Q: What does r2SCAN+rVV10 give for C₈H₁₈ClLiN₂O₄ in Fdd2, no. 43?
A: The average volume per atom is 9.1 A^3/atom.

Task: estimate the DFT-r2SCAN result for CrOSe in C2/m.
Answer: formation energy per atom -1.40 eV per atom

Q: What does DFT-r2SCAN give for Ta4SiC2As in P-6m2?
A: The density of states at the Fermi level with spin-orbit coupling is 0.23 per eV per atom.

Task: estimate the DFT-r2SCAN result for CeMg in P4/mmm, no. 123.
Answer: net magnetization 0.00 μB/atom

Task: estimate the DFT-r2SCAN result for CaLaMg4 in Imm2.
Answer: per-atom electron population of the occupied La(5d) states 3.0, La 5d-band center vs. E_F (occupied states) -1.11 eV, per-atom electron population of the occupied La(4f) states 0.1 and La 4f-band center vs. E_F (occupied states) -0.68 eV

Task: estimate the DFT-r2SCAN result for Ca₂Os₃B₅ in C2, no. 5.
Answer: absorption cross section per unit volume of a small sphere in water from 400 to 700 nm 11 μm²/μm³ and absorption cross section per unit volume of a small sphere in water from 700 to 1350 nm 6.8 μm²/μm³

Q: What does r2SCAN shifted to the HSE06 gap give for zinc tetraphosphide (ZnP₄) in P2₁/c, no. 14?
A: The static index of refraction (electronic only) is 3.48, the electronic contribution to the dielectric constant is 12.1, the 589 nm refractive index is 3.99, the birefringence in the long-wavelength limit is 0.218, the Δn at 589 nm is 0.343 and the optical absorption edge at 1 μm⁻¹ (direct transitions only) is 1.19 eV.

Task: estimate the DFT-HSE06 result for MnSn₃Br₆Cl₂ in C2/m, no. 12.
Answer: calculated lowest direct bandgap 2.92 eV and calculated band-gap energy (incl. SOC) 2.62 eV

Task: estimate the DFT-r2SCAN result for Ti8ZnBi2 in C2/m.
Answer: shortest Ti–Ti distance 2.71 angstrom, closest Ti–Zn contact distance 2.80 angstrom and closest Ti–Bi contact distance 2.89 angstrom

Q: What does r2SCAN+rVV10 give for HfTeS in P3m1?
A: The mean Bader atomic volume of hafnium is 13.5 Å^3, the mean Bader atomic volume of tellurium is 37.1 Å^3 and the mean Bader atomic volume of sulfur is 29.1 Å^3.

Q: What does DFT-r2SCAN give for Ag₈Si in I4/mmm, no. 139?
A: The mean Bader atomic volume of silver is 17.0 Å^3 and the mean Bader atomic volume of silicon is 16.9 Å^3.

Q: What does r2SCAN+U give for MgNiP2O7 in P-1?
A: The average volume per atom is 10.8 A^3/atom.

Task: estimate the r2SCAN+U+rVV10 result for KNa₂MnCl₆ in P1, no. 1.
Answer: mean local plus induced spin moment per Mn atom 4 Bohr magnetons

Q: What does DFT-r2SCAN give for NaBaBO₃ in C2/m, no. 12?
A: The electron effective mass m_n* (density of states) is 0.62 m0, the effective conduction band density of states (300 K) is 1.2e+19 cm⁻³, the splitting between the lowest and second-lowest conduction bands is 1.66 eV, the valence-band hole effective mass is 5.4 m0, the DOS effective mass m*_DOS (holes) is 6.0 m0 and the effective density of states at the valence band edge at 300 K is 3.7e+20 cm⁻³.

Task: estimate the DFT-r2SCAN result for Rb₄NaHg₃F₁₂ in Im3̄m, no. 229.
Answer: modulus of elasticity in shear 15.7 GPa, elastic modulus 42.5 GPa, Poisson's ratio (μ) 0.35, crystallographic density D_x 5.54 g/cc, B 47.7 GPa and universal anisotropy index A^U 0.45

Q: What does DFT-r2SCAN give for Y₂Zn₆Sn₃ in P6̄2m, no. 189?
A: The zz component of the Y electric-field-gradient tensor in its principal axis system is -3.01 ×10²¹ V/m², the asymmetry parameter of the electric field gradient at Y is 0.00, the zz component of the Sn electric-field-gradient tensor in its principal axis system is 6.56 ×10²¹ V/m² and the asymmetry parameter of the electric field gradient at Sn is 0.22.

Task: estimate the DFT-r2SCAN result for AgPdInF₆ in P4₂nm, no. 102.
Answer: per-atom electron population of the occupied Ag(4d) states 9.9, DOS-weighted average of E − E_VBM over occupied Ag 4d states -0.80 eV, per-atom electron population of the occupied Pd(4d) states 8.3, DOS-weighted average of E − E_VBM over occupied Pd 4d states -2.29 eV, per-atom electron population of the occupied In(5s) states 0.4 and DOS-weighted average of E − E_VBM over occupied In 5s states -6.97 eV

Q: What does DFT-r2SCAN give for SrCuAgSi2 in I-4m2?
A: The mean Bader atomic volume of strontium is 17.6 Å^3, the mean Bader atomic volume of copper is 15.9 Å^3, the mean Bader atomic volume of silver is 20.2 Å^3 and the mean Bader atomic volume of silicon is 20.1 Å^3.

Q: What does DFT-r2SCAN give for Mn₂Ga₂Si in P3̄m1, no. 164?
A: The ħω_p (intraband, unscreened) is 4.48 eV, the smallest principal Drude plasma energy ħω_p is 3.60 eV, the lowest-energy plasmon is 18.09 eV, the fraction of incident sunlight absorbed by an opaque specimen is 46 %, the daylight transmittance of a 10 nm film is 26 % and the hyperbolic window width is 0.00 eV.

Task: estimate the DFT-r2SCAN result for La2CuAl3 in Fmmm.
Answer: CIE 1976 lightness 75, CIELAB a* 0.00, CIELAB b* -1 and metric chroma C*_ab 1

Q: What does DFT-r2SCAN give for Zr₂PtAu in P2₁/m, no. 11?
A: The absorption cross section per unit volume of a small sphere in water from 400 to 700 nm is 17 μm²/μm³ and the absorption cross section per unit volume of a small sphere in water from 700 to 1350 nm is 5.3 μm²/μm³.

Task: estimate the DFT-r2SCAN result for Y6CmO12 in R-3.
Answer: d_NN(Cm–O) 2.09 angstrom and closest Y–O contact distance 2.21 angstrom

Q: What does DFT-r2SCAN give for Zr₃Ga₄ in Cmcm, no. 63?
A: The interband ε_2 at 0.5 eV is 57, the interband ε_2 at 0.75 eV is 28, the interband ε_2 at 1 eV is 21, the interband ε_2 at 1.25 eV is 20, the interband ε_2 at 1.5 eV is 19 and the interband ε_2 at 2 eV is 20.

Task: estimate the DFT-r2SCAN result for Rh₅Si₂B in Pbam, no. 55.
Answer: interband ε_2 at 3 eV 12 and interband ε_2 at 5 eV 7.4